Calculated properties

We ran vdW-DF-cx on MgSc3C in Pm-3m and found that its E_f is -0.4 eV/atom.